DFT results

1. amorphous HfO2 with 6.7 OH per nm², reaction [C8H17O3P]* + HfCl4 → Cl* + [C8H17O3P]HfCl3* at a full inhibitor layer of octylphosphonic acid (bound by OctPO3H2 + OH* → PC8H17O3* + H* + H2O; 5.0 per nm²), 1.19 nm² cell: r²SCAN+rVV10 (remark: not checked against measurements; one patch of a glass that a learned potential made; the reference layer relaxed to a lower form; the top may be a constrained point on the way into the layer) apparent activation energy relative to the separated reactants 1.33 eV, transition-state energy relative to the adsorbed state 1.69 eV
2. pristine W(110), reaction [C2H3O2]* + Hf(MeCp)2Me2 → Me* + [C2H3O2]Hf(MeCp)2Me* (Hf(MeCp)2Me2 = dimethylbis(methylcyclopentadienyl)hafnium) at a full inhibitor layer of acetic acid (bound by AcOH → C2H3O2* + ½ H2; 7.4 per nm²), less one molecule per cell,, 1.48 nm² of surface per supercell: r²SCAN+rVV10 (remark: not checked against measurements; from a constrained structure, not a true saddle) apparent activation energy relative to the separated reactants 3.78 eV
3. pristine Cu(111), reaction Ru(EtCp)2 → C14H17Ru* + H* (by C-H scission; Ru(EtCp)2 = bis(ethylcyclopentadienyl)ruthenium) at a full inhibitor layer of butyl(dimethylamino)dimethylsilane (bound by SiMe2(nBu)(NMe2) → SiC8H20N* + ½ H2; 1.3 per nm²), 1.48 nm² of surface per supercell: rev-vdW-DF2//r²SCAN+rVV10 (remark: not checked against measurements; an unconfirmed saddle) apparent activation energy relative to the separated reactants 1.19 eV, transition-state energy relative to the adsorbed state 1.96 eV, E_TS(inhibited) − E_TS(uninhibited), each at its best site 0.85 eV
4. pristine Ru(0001), reaction [C4H9S]* + Ru(acac)3 → acac* + [C4H9S]Ru(acac)2 (Ru(acac)3 = tris(acetylacetonato)ruthenium) at a full inhibitor layer of butanethiol (bound by BuSH → C4H9S* + ½ H2; 5.7 per nm²), less one molecule per cell,, 1.57 nm² of surface per supercell: rev-vdW-DF2//r²SCAN+rVV10 (remark: not checked against measurements; a structure isn't fully relaxed; a surface atom is drawn up, over an unknown barrier; from a constrained structure, not a true saddle) apparent activation energy relative to the separated reactants 6.01 eV, transition-state energy relative to the adsorbed state 6.82 eV
5. a-SiO2 (4.1 OH/nm²), reaction O-H* + Mn(iPr-amd)2 → O-Mn(iPr-amd)* + HiPr-amd (Mn(iPr-amd)2 = bis(N,N'-diisopropylacetamidinato)manganese) at a full inhibitor layer of (dimethylamino)trimethylsilane (bound by SiMe3(NMe2) + H* → SiC3H9* + C2H7N; 2.8 per nm²), 1.45 nm² of surface per supercell: optB88-vdW//r²SCAN+rVV10 (remark: not checked against measurements; a higher saddle may lie on the way; one patch of a glass that a learned potential made; the slab has a lower form) apparent activation energy relative to the separated reactants 1.89 eV, transition-state energy relative to the adsorbed state 3.18 eV
6. TiN (100), bare, reaction [C11H19O2]* + Mo(CO)6 → [C11H19O2]Mo(CO)5* + CO at a full inhibitor layer of 2,2,6,6-tetramethyl-3,5-heptanedione (enol) (bound by Hthd → C11H19O2* + ½ H2; 1.7 per nm²), 1.78 nm² of surface per supercell: optB88-vdW//r²SCAN+rVV10 (remark: not checked against measurements; from a constrained structure, not a true saddle) apparent activation energy relative to the separated reactants 1.80 eV